DFT results

Within GGA-PBEsol, Cu2ZnAlGa (Fmm2) is found to have a formation energy of -0.12 eV/atom.
the Ni5Fe2(11-20) surface (R-3m, No. 166) (4.9 Å thick film) was studied in GGA-PBEsol, where its mean distance to the nearest neighbour equals 2.375 Å, its distance between the film's outermost nuclei equals 3.652 Å and its shortest distance between two atoms equals 2.355 Å.
Within LDA, the Sc5SeS5(100) surface (C2/m, No. 12) (16.4 Å thick film) is found to have a density of states within about 0.2 eV of the Fermi level of 0.426 states/eV per atom.
the GaPdSc(11-20) surface (P-6m2, No. 187) (6.5 Å thick film) was studied in r2SCAN+SOC, where its theoretical band gap equals 0.00 eV.
the Cu2Ni3Ru(11-20) surface (P3m1, No. 156) (6.3 Å thick film) was studied in PET-OMat-S (machine-learned potential), where its surface energy equals 2.15 J/m2.
Si substituting for Ga (next to 1 As and 3 Sb) in InGa3As3Sb (P3m1) (1 in 12) was studied in r²SCAN (remark: doubtful), where its substitution energy equals 1.22 eV.
A S-on-As substitution (S(As)) in Al4PAsSb2 (Pmm2, No. 25) (on 1 of 4 sublattice sites) was studied in r²SCAN, where its theoretical widest gap near the Fermi level equals 0.866 eV and its theoretical gap between filled and empty levels equals 0.000 eV.
Within r2SCAN+SOC, the (100) surface of Pu (Fddd) (9.6 Å film) (remark: doubtful: it includes the strain energy of another functional's geometry) is found to have a surface energy of 1.92 J/m2.
Within MACE-MPA-0 (machine-learned potential), HfNbN (P4/nmm) is found to have a volume of 13.9 Å³/atom.
Within HSE, the (001) surface of BaIn2Ir4Sn4 (I-42m) (9.6 Å film) (remark: doubtful: the k-mesh, or the interpolation on it, may be too coarse) is found to have a work function of 4.62 eV.
Within LDA, a Cl-on-S substitution (Cl(S)) in Sn3TiS4Te4 (C2/m, No. 12) (on 1 of 12 sublattice sites) (remark: doubtful: it includes the strain energy of another functional's geometry) is found to have a substitution energy of -1.05 eV.
Within PET-OMat-S (machine-learned potential), Mg6STe4Se (C2, No. 5) (remark: doubtful: the cell and its end members may not have kept one structure) is found to have an energy of mixing from Mg6SSe5 and Mg6STe5 in the C2/m structure of 11.18 meV/atom.
Within HSE, a neutral Ga vacancy (V(Ga)) (site 2 of 2) in GaInN2 (Amm2, No. 38) (32 atoms per supercell) is found to have a mean outward shift of the defect site's first shell of neighbours of 0.275 Å and a largest shift of a host atom of 0.321 Å.
Within GGA-PBEsol, the GaIn3P2Sb2(11-20) surface (R3m, No. 160) (4.3 Å thick film) is found to have an electron affinity of 3.72 eV.
Within OFR2, In2Al6As6BiSb (Cm, No. 8) (remark: doubtful: it includes the strain energy of another functional's geometry) is found to have a formation energy of -0.33 eV/atom.
the Cr7Mo6(10-11) surface (R-3m, No. 166) (4.1 Å thick film) was studied in r²SCAN (remark: doubtful), where its net magnetic moment equals 1.13 μB/atom.
Within HISS, the KCO2H(100) surface (Cmcm, No. 63) (8.8 Å thick film) is found to have a theoretical band gap of 7.06 eV.
Within r²SCAN, an Au-on-Pd substitution (Au(Pd)) in GaPdRh (I4mm, No. 107) (on 1 of 9 sublattice sites) is found to have a lattice constant a of 2.925 Å, a lattice constant c of 9.988 Å, a mean distance from the doped site to its 13 nearest neighbours of 2.828 Å and a change in volume per atom of 0.857 %.
Within GGA-PBEsol, the (10-10) surface of Nb2NiAl3 (P63/mmc) (13.3 Å film) is found to have a density of states within about 0.2 eV of the Fermi level of 0.575 states/eV per atom.
Within PBEsol+SOC, TlMnCl3 (Pnma) is found to have a largest spin moment on one atom of 4.439 μB and a largest orbital moment on one atom, in size of 0.003 μB. Experimentally, TlMnCl3 (phase not stated) has an ordered moment of 4.7 μB (for Mn, 4.2 K, neutron diffraction).
Within GGA-PBEsol, the ZnAu5Sr(100) surface (I-4m2, No. 119) (7.1 Å thick film) (remark: doubtful) is found to have a density of states within about 0.2 eV of the Fermi level of 0.253 states/eV per atom.
Within GGA-PBEsol, a neutral U-on-Ir antisite defect (U(Ir)) (next to 6 Sn and 3 U) in SnIrU (P-62m, No. 189) (27-atom supercell, referenced to the pure elements) is found to have a formation energy of 2.64 eV.
the Zr3ScY2N6(010) surface (C2/m, No. 12) (14.7 Å thick film) was studied in r²SCAN, where its work function equals 2.79 eV.
Within GGA-PBEsol, the (100) surface of Pd5In2Ge (Pbam) (14.0 Å film) is found to have a surface energy of 1.17 J/m2.